Compound  Functional  Stretched F-Si bond length in the TS geometry (bond breaking) [angstrom]  Magnitude of the imaginary frequency at the transition state in the rigid-slab approximation [1/cm]  net charge on the adsorbate at the saddle point (Bader partitioning) [e]  Zero-point vibrational energy correction to the forward reaction barrier [eV]
SiHF(ads) → SiH(ads) + F(ads) on the Ir(100) surface  rev-vdW-DF2  2.63  161  0.53  -0.05